Simulation summary

rhombohedral Al2As7Ga4In [R3m] | r2SCAN+D3(BJ) | calculated largest spacing between adjacent energy levels near the Fermi level 0.734 eV | calculated HOMO-LUMO energy gap ΔEHL 0.734 eV
orthorhombic AsCa2H [Cmcm], neutral H_i center, relative to the pure elements, supercell of 32 atoms | PET-OMat-S (machine-learned potential) | defect formation enthalpy ΔHf 0.79 eV
rhombohedral C3Hf7 [R-3m], Sc_Hf center (site 2 of 4), on 1 of 28 sublattice sites | PET-MAD-S 1.6 (machine-learned potential) | energy of substitution 0.71 eV
orthorhombic Au2GeSb(100) surface [Pmmn], 12.5 Å thick film | PET-MAD-S 1.6 (machine-learned potential) | surface energy σ 0.65 J m-2
RbAgHgSe2 [C2/m], (010) surface, 6.6 Å film | SevenNet-0 (machine-learned potential) | surface energy σ 0.14 J m-2
VSnPtSe6 [Cm], sheet, 1 layer | r2SCAN+D3(BJ) | net magnetization 0.11 Bohr magnetons per atom
tetragonal Ag2BeSnTe4(100) surface [I-42m], 9.1 Å thick film | r2SCAN | mean NN distance 2.612 Å | film thickness (nucleus to nucleus) 9.055 Å | minimum interatomic distance 2.490 Å
MnCo4Ga5 [P4/mmm], (110) surface, 7.9 Å film | HSE06 | net magnetization 1.01 Bohr magnetons per atom
rock-salt chromium nitride, Na_Cr center, on 1 of 16 sublattice sites | r2SCAN (remark: not the ground state) | density of electronic states g(E) within roughly 0.4 eV on either side of the Fermi level 0.475 states/eV per atom | DOS spin polarization near EF 86.63 % | largest atomic spin magnetic moment 2.839 Bohr magnetons
hexagonal Ba3NaO9Ru2 [P63/mmc], Sb_Ru center, on 1 of 4 sublattice sites | r2SCAN+rVV10 (remark: not the ground state) | total spin magnetic moment of the cell 7 Bohr magnetons | largest atomic spin magnetic moment 1.301 Bohr magnetons
La2Pd3AuSb4 [C222], Pb substituting for Sb (site 2 of 3), 1 in 12 | r2SCAN | energy of substitution 0.42 eV
tetragonal Nb12Ta2Ti [I4/m] | SevenNet-0 (machine-learned potential) | stiffness matrix element C44 2.59 GPa | ω_max(Γ) of the simulation cell 151.5 1/cm | alloy formation enthalpy from the I4/m parent compounds TiNb4 and TaNb4 2.392 meV/atom | νH 0.478 | aggregate compressional wave velocity VP 4.425 km s⁻¹ | polycrystalline transverse sound velocity 0.900 km s⁻¹
hexagonal Ga3IrY2(10-10) surface [P63/mmc], 4.7 Å thick film | r2SCAN | surface energy σ 1.21 J m-2
orthorhombic Ga4Mg2Zn3 [Fmmm], In_Ga center, on 1 of 16 sublattice sites | r2SCAN+SOC (remark: doubtful: it includes the strain energy of another functional's geometry) | energy of substitution 0.08 eV
monoclinic Al3InP4(010) surface [Cm], 5.9 Å thick film | HISS | ionization potential (IP) 6.41 eV
Hf2ZrAgN [P4/mmm], neutral B interstitial, 30-atom cell | HSE12s | density of electronic states g(E) within roughly 0.4 eV on either side of the Fermi level 0.354 states/eV per atom
hexagonal C2SiV3 [P63/mmc], neutral Va_C center, relative to the pure elements, supercell of 48 atoms | r2SCAN | defect formation enthalpy ΔHf 0.85 eV
CaMg3F8 [Pm-3m] | PBEsol | electron effective mass 0.50 m_e
tetragonal SSc2 [P4/nmm] | HSE06 | calculated bandgap 0.00 eV
Y3SnTe2 [Immm] | r2SCAN | unit-cell parameter a 4.396 Å | lattice parameter b 6.180 Å | cell parameter along the c axis 13.19 Å
Zr6GeBi2 [P-62m], (10-10) surface, 19.8 Å film | r2SCAN | density of electronic states g(E) within roughly 0.2 eV on either side of the Fermi level 0.621 states/eV per atom
trigonal sodium bismuthide (Na3Bi) [P-3c1], Si_Bi center, on 1 of 6 sublattice sites | r2SCAN+D3(BJ)-ATM (remark: doubtful: differences from other cells or methods may come from unequal k-meshes, smearings or other settings) | largest atomic spin magnetic moment 0.404 Bohr magnetons
tetragonal CuMg4Zn(100) surface [I422], 9.8 Å thick film | HSE12s | calculated bandgap 0.00 eV
rhombohedral AgCF3O3S [R-3], 2D sheet, 1-layer | r2SCAN+D3(BJ) | EA 3.73 eV